| formula | system | method | remark | result |
|---|---|---|---|---|
| wz-CoO(0001) with 5.7 bridging OH nm⁻², as a model of the native oxide on cobalt | reaction O-H* + Hf(NMe2)4 → O-Hf(NMe2)3* + HNMe2 (Hf(NMe2)4 = tetrakis(dimethylamido)hafnium) at a full inhibitor layer of ethanol (bound by EtOH + OH* → C2H5O* + H2O; 5.7 per nm²), less one molecule per cell,, 1.40 nm² cell | r²SCAN+rVV10 | - | TS bond length of the reacting H–N pair 1.34 Å; TS bond length of the reacting Hf–O pair 2.13 Å; TS bond length of the reacting O–H pair 1.23 Å; TS bond length of the reacting Hf–N pair 2.29 Å |
| amorphous HfO2 with 6.7 OH per nm² | reaction [C3H3N2]H* + Hf(NMe2)4 → [C3H3N2]Hf(NMe2)3* + HNMe2 (Hf(NMe2)4 = tetrakis(dimethylamido)hafnium) at a full inhibitor layer of imidazole (bound by imidazole + OH* → C3H3N2* + H2O; 3.3 per nm²), 1.19 nm² cell | r²SCAN+rVV10 | one patch of a glass that a learned potential made | TS H···N distance, shorter reacting contact 1.14 Å; transition-state H-N distance of the reacting pairs, longer of the two 1.49 Å; TS Hf···N distance, shorter reacting contact 2.21 Å; transition-state Hf-N distance of the reacting pairs, longer of the two 3.69 Å |
| clean (0001) facet of Ru | reaction [C4H11O3Si]H* + Hf(NMe2)4 → [C4H11O3Si]Hf(NMe2)3* + HNMe2 (Hf(NMe2)4 = tetrakis(dimethylamido)hafnium) at a full inhibitor layer of butyltrihydroxysilane (bound by Si(nBu)(OH)3 → SiC4H11O3* + ½ H2; 5.1 per nm²), 1.57 nm² cell | r²SCAN+rVV10 | an unconfirmed saddle | TS bond length of the reacting H–N pair 1.14 Å; TS bond length of the reacting Hf–O pair 2.92 Å; TS bond length of the reacting O–H pair 1.37 Å; TS bond length of the reacting Hf–N pair 2.18 Å |
| clean (100) facet of Cu | reaction [C6H5N]H* + Hf(NMe2)4 → [C6H5N]Hf(NMe2)3* + HNMe2 (Hf(NMe2)4 = tetrakis(dimethylamido)hafnium) at a full inhibitor layer of aniline (bound by aniline → C6H6N* + ½ H2; 3.9 per nm²), less one molecule per cell,, 1.01 nm² cell | r²SCAN+rVV10 | - | TS H···N distance, shorter reacting contact 1.25 Å; transition-state H-N distance of the reacting pairs, longer of the two 1.38 Å; TS Hf···N distance, shorter reacting contact 2.27 Å; transition-state Hf-N distance of the reacting pairs, longer of the two 2.27 Å |
| wurtzite-phase ZnO(0001) hydroxylated to a coverage of 5.6 bridge-bonded OH per nm² | reaction O-H* + Hf(NMe2)4 → O-Hf(NMe2)3* + HNMe2 (Hf(NMe2)4 = tetrakis(dimethylamido)hafnium) at a full inhibitor layer of (dimethylamino)trimethylsilane (bound by SiMe3(NMe2) + H* → SiC3H9* + C2H7N; 2.8 per nm²), 1.44 nm² cell | r²SCAN+rVV10 | the polar slab has an unscreened field | TS bond length of the reacting H–N pair 1.23 Å; TS bond length of the reacting Hf–O pair 2.18 Å; TS bond length of the reacting O–H pair 1.32 Å; TS bond length of the reacting Hf–N pair 2.25 Å |
| bare TiN(100) | reaction Ru(acac)2(CO)2 → C12H13O6Ru* + H* (by C-H scission, with the H going to the surface's N; Ru(acac)2(CO)2 = bis(acetylacetonato)dicarbonylruthenium) at a full inhibitor layer of bis(dimethylamino)dimethylsilane (bound by SiMe2(NMe2)2 → SiC4H12N* + C2H6N*; 1.1 per nm²), 1.78 nm² cell | r²SCAN+rVV10 | - | TS bond length of the reacting H–N pair 1.24 Å; TS bond length of the reacting C–H pair 1.57 Å; TS bond length of the reacting C–Ti pair 2.54 Å |